TASK gives trigonal MoWAs₂Br₂ in P3m1 (biaxially strained by +1% in the (0001) plane) a calculated band-gap energy of 0.76 eV.
vdW-DF2 predicts that tetragonal ordered Hf₀.₅Zr₀.₅Ga in I4̄m2 has a DOS within ~0.4 eV of E_F of 0.620 states/eV per atom.
DD-RSH-CAM predicts that monoclinic K₂RbCsCl₄ in P2/m has a calculated band-gap energy of 8.58 eV.
GGA-PBEsol gives orthorhombic Al₂Ga₃AsNP₃ in C222₁ (biaxially strained by +1.5% in the (001) plane) an atomic volume of 18.6 Å³ per atom.
GGA-PBEsol predicts that hexagonal AlCr₄N₃ in P6₃/mmc has a calculated band-gap energy of 0.00 eV.
HSE gives tetragonal GaAg₂Ca₃ in P4/mmm (biaxially strained by -2% in the (100) plane) a calculated band-gap energy of 0.00 eV.
MACE-MPA-0 (machine-learned potential) gives rhombohedral Pd₃Rh₂Fe₂ in R3m a ΔE_f of -0.02 eV/atom.
vdW-DF-cx predicts that Mo2Ir3Zn in P4/mmm (remark: doubtful: it includes the strain energy of another functional's geometry) has a ΔE_f of -0.33 eV/atom.
GGA-PBEsol gives Fe2InO in I41/amd (remark: not the ground state) a ΔE_f of -0.20 eV/atom.
GGA-PBEsol predicts that rhombohedral In₃AlGe₄O₁₄ in R3̄m has an atomic volume of 10.3 Å³ per atom.
rev-vdW-DF2+SOC gives hexagonal manganese(III) iodide in P6₃/mcm (parallel spin alignment) a maximum atom-resolved spin moment of 3.726 μB and a maximum magnitude of the site-projected orbital moment of 0.099 μB.
r2SCAN+rVV10+SOC predicts that trigonal Nb₃ZrC₂P₂ in P3m1 has a ΔE_f of -1.04 eV/atom.